Computed values

amorphous SiO2 with 4.1 OH/nm², reaction [C8H11O2Si]* + Mo(CO)6 → [C8H11O2Si]Mo(CO)5* + CO at a full inhibitor layer of trimethoxy(phenyl)silane (bound by SiPh(OMe)3 + H* → SiC8H11O2* + CH4O; 2.1 per nm²), less one molecule per cell,, supercell area of 1.45 nm² by optB88-vdW//r2SCAN+rVV10 (remark: not checked against measurements; one patch of a glass that a learned potential made; the reference layer relaxed to a lower form; the slab has a lower form) -> transition-state energy (relative to the separated reactants) 0.72 eV, activation barrier (from the adsorbed state) 1.68 eV, reaction energy (from the separated reactants to the adsorbed products) 0.19 eV, reaction energy (from the separated reactants to the separated products) 0.45 eV